First-principles data

orthorhombic RbMoSbO6 (Ima2, orthorhombic) | r²SCAN | E_f: -1.97 eV per atom
rhombohedral La6MoO12 (R-3, rhombohedral) | r²SCAN | E_f: -3.45 eV per atom
AgMoO2(AsO4) (P212121) | r²SCAN | E_f: -1.47 eV per atom
monoclinic CuCdAlTe3 (Cm, monoclinic) | HSEsol | E_f: -0.49 eV per atom